Simulation summary

ordered SrHf0.5Ti0.5O3 (space group Amm2), -1.2% uniaxial strain along [100]
functional: PBEsol
m_e*: 2.31 m0

Sr2MgTeO6 (space group C2/m)
functional: PBE
m_e*: 0.44 m0

cubic perovskite ZrSrO3
functional: TPSS
m_e*: 0.50 m0

ordered Na0.25Li0.75H2N (space group C2), at 3 GPa
functional: r2SCAN
m_e*: 0.53 m0

Si3Ge3N8 (space group R3)
functional: PBE
m_e*: 0.34 m0

zinc-blende ZnS
functional: LDA
remark: doubtful
m_e*: 0.17 m0
experiment: electron mass 0.34 m_e (cubic)

Ca4GeN4 (space group P21/c), +3% biaxial strain in the (010) plane
functional: r2SCAN
m_e*: 0.35 m0

Pb2TiSnO6 (space group Pmm2), +1% uniaxial strain along [100], other dimensions held
functional: r2SCAN
m_e*: 0.64 m0

Zn2RbBO3H2 (space group R32)
functional: r2SCAN
m_e*: 0.69 m0

layered MnLi2O3, -1.5% biaxial strain in the (001) plane
functional: LDA
remark: doubtful
m_e*: 3.25 m0

ordered Hf0.5Zr0.5O2 (space group P-4m2), on the lattice of HfTiO4
functional: PBEsol+U
remark: doubtful: the result may have an error that comes from the set-up or the analysis
m_e*: 0.87 m0

Ti2HfBa3O9 (space group Amm2), +1% uniaxial strain along [001]
functional: PBE
m_e*: 0.89 m0

ZrSi2C3 (space group P63mc)
functional: PBEsol
m_e*: 0.48 m0

ordered Sn0.75Si0.25O2 (space group C2)
functional: LDA
m_e*: 0.27 m0

In2Al3P3As2 (space group R3m), +1.6% biaxial strain in the (0001) plane
functional: SCAN
remark: doubtful
m_e*: 0.36 m0

Sn2ZrTiO6 (space group Pmm2), +1% uniaxial strain along [001]
functional: PBE
m_e*: 0.34 m0